DFT results

crystal, symmetry, case, theory, remark, result
HfZrPb₄, "P1̄, #2", -, PET-OMAD-S (machine-learned potential), -, bulk modulus K 73 GPa
magnesium hafnate (MgHfO₃), "R3̄, #148", -, DD-RSH-CAM, -, calculated VBM–CBM gap 8.42 eV
NaGaP₂Se₃S₃, "P1, #1", -, M08-SO, -, calculated direct band gap 4.619 eV
Cs₂HgPbS₄, "C2, #5", -, PBEsol, -, calculated direct band gap 1.045 eV
tellurium disulfide (TeS₂), "R3̄m, #166", uniaxial [112̄0] strain of +1.2%, rev-vdW-DF2, -, min. optical phonon freq. at Γ (imag. as negative) 82.74 1/cm
open-framework silicon (Si24), -, "(010) plane strained biaxially by +1%, remaining dimensions unchanged", r2SCAN, -, min. optical phonon freq. at Γ (imag. as negative) 62.03 1/cm
dimanganese boride (Mn₂B), "I4/mcm, #140", -1% (100) biaxial strain, PBEsol, without LO-TO splitting, highest phonon wavenumber at q = 0 (without LO–TO splitting) 651 1/cm
LiGeNO, "Pmmn, #59", -, PBEsol, -, formation energy -1.11 eV per atom
SrN₆, "Fddd, #70", under an applied pressure of 5 GPa, PBEsol, -, V/N 13.2 Å3/atom
Al₂SiGeP₂, "Cm, #8", -, r2SCAN+D3(BJ), -, V/N 20.7 Å3/atom
LaY₂TiO, "P4/mmm, #123", -, r2SCAN, -, ρ 5.497 g/cm³; average nearest-neighbor distance 2.595 angstrom; a-axis length 4.701 angstrom; c lattice constant 5.203 angstrom; average nearest-neighbor distance at the 12-coordinate Ti site 3.445 angstrom
Ra₂YBiO₆, "C2/m, #12", -, PET-MAD-S 1.6 (machine-learned potential), -, V/N 16.6 Å3/atom
In5P4Sb, Imm2, -2.4% biaxial strain in the (100) plane, GFN1-xTB (tight binding), -, min. optical phonon freq. at Γ (imag. as negative) -28.25 1/cm
ScHf₂N₂, "Immm, #71", constrained to the ScTi₂N₂ lattice, PBEsol, -, EPC constant λ 0.495; electron mean free path at 300 K 5.503 nm
YAlPAs, "Cc, #9", -, PBEsol, -, bulk modulus K 65 GPa
α-cobalt, "P6₃/mmc, #194", uniaxial [11̄00] strain of +2%, PET-OMat-S (machine-learned potential), -, strain energy E_s 3.139 meV/atom; uniaxial stress (tension positive) 4.593 GPa
Mo2CSi, Pmm2, -, PET-MAD-S 1.6 (machine-learned potential), -, V/N 12.8 Å3/atom
Cu₂ZnSiS₂Te₂, "C2, #5", "(001) plane strained biaxially by +1.5%, remaining dimensions unchanged", PBEsol, -, min. optical phonon freq. at Γ (imag. as negative) 66.12 1/cm
Ca₃Zn₃S₅Se, "P3m1, #156", -, PET-OMAD-S (machine-learned potential), without LO-TO splitting, highest phonon wavenumber at q = 0 (without LO–TO splitting) 374 1/cm
Cu₂CdSiSe₄, "Pmn2₁, #31", +4.5% [100]/[001] shear strain, HSE06, -, min. optical phonon freq. at Γ (imag. as negative) 43.30 1/cm
BaCuF₄, "P4/mbm, #127", -, WC, -, maximum site-projected spin moment 0.699 μB
La₃YNi₄, "Cm, #8", -, PBEsol, -, longitudinal sound speed in the polycrystalline material 3.565 km/s; polycrystalline transverse sound velocity 1.611 km/s; Debye temperature (elastic) 196.0 K
CdRh₂Sn, "Fm3̄m, #225", -, mBEEF, -, V/N 16.2 Å3/atom
CuAlGaS₃Br, "Cm, #8", -, r2SCAN, -, electron effective mass 0.25 m_e
ScInN₂, "C2/m, #12", "uniaxially strained by +2.4% along [001], zero transverse strain", PBEsol, -, strain energy E_s 6.623 meV/atom; uniaxial stress (tension positive) 7.660 GPa
HfPtS2, R-3m, -, PET-OMat-S (machine-learned potential), -, min. optical phonon freq. at Γ (imag. as negative) 46.33 1/cm
MgZn₄Te₅, "I4̄m2, #119", -, HSE06, -, calculated direct band gap 2.346 eV; hole effective mass (harmonic mean over directions) 0.277 m_e
AsSeCl, P21/m, -, SevenNet-0+D3(BJ) (machine-learned potential), -, frequency of the highest optical mode at Γ in the computed cell 244.3 1/cm
Hf₂InN, "R3̄m, #166", -, HSE06, -, min. optical phonon freq. at Γ (imag. as negative) 83.94 1/cm
PbHgS₂, "Pmc2₁, #26", -, PET-OMat-S (machine-learned potential), -, min. optical phonon freq. at Γ (imag. as negative) 16.91 1/cm
Zr₄Cr, "R3̄m, #166", -, HSE06, -, formation energy 0.35 eV per atom
HfSeTe, "P3m1, #156", uniaxial [112̄0] strain of +2.4%, HSE06+D3(BJ), -, V/N 26.3 Å3/atom